Computed values

[optB88-vdW] YNb₂Al₄ [I4/mmm, no. 139], neutral Y-on-Al antisite, 28-atom supercell, elemental reference states (remark: doubtful: it includes the strain energy of another functional's geometry): defect formation enthalpy ΔH_f = 2.25 eV
[DFT (r2SCAN)] CrPd3Au2 [P2/m], Ag substituting for Pd (next to 6 Au, 2 Cr and 4 Pd), 1 in 12: ΔE_sub = 0.11 eV
[DFT-PBEsol] ordered NaBr₀.₂₅I₀.₇₅ [Pm3̄m, no. 221], substitutional Te on the I site, on 1 of 12 sublattice sites: net spin magnetization integrated over the cell = 1 μ_B, largest atomic spin magnetic moment = 0.472 μ_B
[SevenNet-l3i5 (machine-learned potential)] Fe₅Co₃Pt₂(110) surface [P4/mmm, no. 123], 7.7 Å thick film: surface energy σ = 2.70 J m-2
[HISS] Ir₄CuAl₅(110) surface [P4/mmm, no. 123], 8.4 Å thick film (remark: doubtful: it includes the strain energy of another functional's geometry): surface energy σ = 2.15 J m-2
[DFT-PBEsol] LaPd7 [Fm-3m], neutral La vacancy, 32-atom cell (remark: doubtful): average DOS within approximately ±0.4 eV of the Fermi level = 1.198 states/eV per atom
[WC] Pd₄Si [Fdd2, no. 43], substitutional Ge on the Si site, 12.5% Ge doping (remark: doubtful: the cells may differ in a second way, such as a distortion that only some of them made, so their differences needn't come from the stated change): average DOS within approximately ±0.4 eV of the Fermi level = 0.475 states/eV per atom
[DFT (r2SCAN)] SrGa₄O₇ [C2/c, no. 15], substitutional Sc on the Ga site (site 2 of 2), on 1 of 8 sublattice sites: ΔE_sub = -3.53 eV